First-principles data

Q: What does r²SCAN+rVV10 give for the reaction Ru(EtCp)2 → Ru(EtCp)* + EtCp* (Ru(EtCp)2 = bis(ethylcyclopentadienyl)ruthenium) on clean Ta(110) surface (lateral cell area: 1.23 nm²)?
A: The Ru-C interatomic distance at the TS geometry (min. of 5 bonds broken in the reaction) is 2.76 Å, the longest of the 5 scissile Ru–C bond lengths in the TS geometry is 5.19 Å, the minimum possible magnitude of the transition state's imaginary frequency is 60 1/cm and the ΔZPE‡ relative to the separated reactants is -0.23 eV.

Task: estimate the r²SCAN+rVV10 result for the reaction Ru(PhEt)(Et-chd) → Ru(PhEt)* + Et-chd* (Ru(PhEt)(Et-chd) = (1-ethyl-1,4-cyclohexadiene)(ethylbenzene)ruthenium) on clean Cu(111) surface (lateral cell area: 1.48 nm²) (remark: its electronic state is in doubt; the saddle covers only part of the step; the saddle may be that of another motion).
Answer: Ru-C interatomic distance at the TS geometry (min. of 4 bonds broken in the reaction) 2.18 Å, longest of the 4 scissile Ru–C bond lengths in the TS geometry 4.34 Å, minimum possible magnitude of the transition state's imaginary frequency 43 1/cm and ΔZPE‡ relative to the separated reactants -0.14 eV

Task: estimate the r²SCAN+rVV10 result for the reaction RuCp2 → Ru(C5H5)* + C5H5* (RuCp2 = bis(cyclopentadienyl)ruthenium) on bare Pnma-NiSi(010) (b < a, c) (lateral cell area: 1.13 nm²) (remark: a structure isn't fully relaxed; crowded by its periodic images; the slab has a lower form).
Answer: Ru-C interatomic distance at the TS geometry (min. of 5 bonds broken in the reaction) 2.98 Å, longest of the 5 scissile Ru–C bond lengths in the TS geometry 4.52 Å and minimum possible magnitude of the transition state's imaginary frequency 105 1/cm

Task: estimate the r²SCAN+rVV10 result for the reaction Ru(dmbd)(CO)3 → Ru(dmbd)(CO)2* + CO* (Ru(dmbd)(CO)3 = tricarbonyl(2,3-dimethylbutadiene)ruthenium) on Ru(0001), with a full layer of H in fcc hollows (1.01 nm² cell) (remark: the saddle may be that of another motion).
Answer: d_TS(Ru–C) of the bond cleaved in the reaction 3.03 Å and minimum possible magnitude of the transition state's imaginary frequency 34 1/cm